First-principles data

* monoclinic CsSb$_{5}$S$_{8}$ (Cm, #8): HSE06 hybrid DFT hole Fermi surface complexity factor (HSE06) 4.2, minimum effective mass of holes over all directions at the HSE06 level 0.75 m₀, HSE06 hole effective mass along the heaviest direction 8.63 m₀, smallest HSE06 direct gap between the top two valence bands near the band edge 0.11 eV, assured valence-band Fermi surface complexity factor N$_{v}$*K* from HSE06 2.2, assured hole density-of-states effective mass (HSE06) 2.39 m₀
* orthorhombic DyIrGe (Pnma, #62): linear response in PBEsol dimensionless e-ph coupling constant 0.37
* Ho6Tl2C (Fm-3m): r2SCAN, with independent particles thin-film extinction coefficient (k) at λ = 193 nm 1.75, film refractive index at 193 nm 0.78
* orthorhombic YMoO$_{3}$ (Pnma, #62): HSE06, on the structure from r2SCAN+U+rVV10 ε$_{inf}$ 5.32
* triclinic PbAu$_{2}$F$_{8}$ (P$\bar{1}$, #2), temperature: 300, mass of: Pb, mass: 118.7: Boltzmann equation in r2SCAN+rVV10, with Pb's mass set to 118.7 share of κ$_{lat}$ due to interband phonon tunnelling at room temperature (r2SCAN, Boltzmann equation, mass substitution on one element) 11.99 %, 4-phonon to total scattering rate ratio τ$_{4ph}$⁻¹/τ$_{tot}$⁻¹ for heat-carrying modes with one element's mass rescaled (phonon BTE, r2SCAN, 300 K) 12.6 %, phonon MFP at 50% κ$_{L}$ accumulation at room temperature from the r2SCAN BTE with the atomic mass of one element modified 14.1 nm, κ$_{L}$ along a at room temperature (BTE, r2SCAN, one element's mass modified) 2.05 W/m·K, κ$_{l}$,b (300 K, BTE, r2SCAN, mass substitution on one element) 1.34 W/m·K, c-axis lattice thermal conductivity at room temperature from the Boltzmann transport equation in r2SCAN with the atomic mass of one element altered 2.11 W/m·K
* FeB-type HfSi (Pnma), wavelength: 633, thickness: 10: r2SCAN meta-GGA minimum plasma energy over polarizations 2.93 eV, middle principal plasma frequency normalised by the highest 0.95, reflectance R at λ = 633 nm 53 %, plasmonic FOM (−Re ε/Im ε) at 633 nm 0.00, CIE 1976 lightness (L*) 76, a* 2
* orthorhombic TlGaO$_{2}$ (Ima2, #46): r2SCAN meta-GGA average volume per atom 15.7 Å³/atom
* orthorhombic BaLu$_{2}$O$_{4}$ (Pnma, #62): r2SCAN0 ε$_{inf}$ 3.72, min ω$_{opt}$(Γ) 53 1/cm, maximum phonon frequency ω$_{max}$ at Γ (with NAC) 600 1/cm